Simulation summary

formula & space group & case & method & remark & result \\
\hline
tetragonal Rb$_2$TiCl$_4$Br$_2$ & I4/mmm, No. 139 & - & GAM & - & cell volume per atom 30.8 Å3/atom \\
monoclinic CdMg$_3$S$_2$Te$_2$ & Pm, No. 6 & - & B1WC & - & cell volume per atom 27.7 Å3/atom \\
KAuSe2 & P4/mbm & -3% biaxial strain in the (100) plane, other dimensions held & HSE & - & calculated VBM–CBM gap 1.73 eV \\
cubic Cs$_2$NaAsBr$_6$ & Fm-3m, No. 225 & - & SevenNet-0 (machine-learned potential) & - & cell volume per atom 36.3 Å3/atom \\
YPd3Al2 & P6/mmm & - & optB88-vdW & - & formation enthalpy -0.88 eV per atom \\
tetragonal HfSn$_3$O$_8$ & I-42m, No. 121 & - & r2SCAN+rVV10 & - & cell volume per atom 11.3 Å3/atom \\
tetragonal In$_2$Te$_5$ & I4/m, No. 87 & - & r²SCAN & - & directional harmonic mean hole mass ⟨1/m$_h$*⟩⁻¹ 0.521 m0; Hill shear modulus 14.09 GPa; E$_{VRH}$ 33.01 GPa; single-crystal elastic constant C11 35.76 GPa; single-crystal elastic constant C12 -0.43 GPa; single-crystal elastic constant C13 8.03 GPa \\
hexagonal BaP & P-6m2, No. 187 & with the lattice vectors of CaP & r²SCAN & - & average nearest-neighbor distance 2.622 Å; Ba-site bond length averaged over the 6 nearest neighbours 2.949 Å \\
orthorhombic Ni$_5$Pb & Cmmm, No. 65 & - & GGA-PBEsol & without LO-TO splitting & highest phonon wavenumber at q = 0 (without LO–TO splitting) 258 cm^-1 \\
tetragonal MgZnS$_2$ & P-4m2, No. 115 & biaxially strained by +1% in the (001) plane & PBEsol on HSE06 bands + spin-orbit coupling & - & μ$_n$ (directional avg., T = 300 K) 297.9 cm²/(V s); electron mobility at 300 K averaged over directions in the strained plane 301.3 cm²/(V s); out-of-plane electron mobility at 300 K under in-plane strain 291.1 cm²/(V s); one-third of the trace of the hole mobility tensor at 300 K 22.34 cm²/(V s); average hole mobility in the strained plane at 300 K 21.11 cm²/(V s); component of the hole mobility tensor normal to the strained plane at 300 K 24.81 cm²/(V s) \\
SrSbNO2 & Ima2 & - & mBEEF & - & formation enthalpy -1.51 eV per atom \\
tetragonal TiWIr$_6$ & P4/mmm, No. 123 & - & WC & doubtful: it includes the strain energy of another functional's geometry & formation enthalpy -0.56 eV per atom \\
IrAlO4 & I41md & - & HSE & - & single-crystal elastic constant C33 503.8 GPa; single-crystal elastic constant C44 143.1 GPa; isotropic Poisson ratio (VRH) 0.284; longitudinal acoustic velocity (polycrystalline average) 7.400 km/s; transverse wave speed c$_T$ in a polycrystalline solid 4.066 km/s; Debye temperature from elastic wave velocities 634.3 K \\
rhombohedral Sc$_3$YO$_6$ & R-3, No. 148 & - & r2SCAN+D3(BJ) & without LO-TO splitting & highest phonon wavenumber at q = 0 (without LO–TO splitting) 683 cm^-1 \\
FeB-type TiSi & Pnma & - & PBEsol+DMFT & - & largest long-lived d-shell local moment in the paramagnetic state 0.000 μ_B; instantaneous d-shell moment (maximum over sites) 1.638 μ_B; quasiparticle mass enhancement factor m*/m$_b$ 1.138 \\
tetragonal MgCd$_2$S$_3$ & I-4m2, No. 119 & - & revPBE0 & - & calculated minimum direct band gap 3.550 eV \\